Calculated properties

formula & symmetry & functional & formation energy per atom [eV/atom] \\
\hline
Fe₈NbY₃ & R3m, no. 160 & r²SCAN & 0.03 \\
cobalt pyroarsenate & Cm, no. 8 & r²SCAN+U & -1.42 \\
AlNiLa & Pnma, no. 62 & r²SCAN & -0.50 \\
Cu₃P₈S₆Cl₃ & Pnma, no. 62 & r²SCAN & -0.38 \\
C₁₄H₁₀O₄ & P2/c, no. 13 & r²SCAN+rVV10 & -0.31 \\
AuIr₃Ca₂Ge₄ & P4̄m2, no. 115 & r²SCAN & -0.57 \\
In₂Ba₃TeO₉ & P3̄m1, no. 164 & r²SCAN & -2.28 \\
AuPt₅Ba₁₂ & C2/m, no. 12 & r²SCAN+rVV10 & -0.65 \\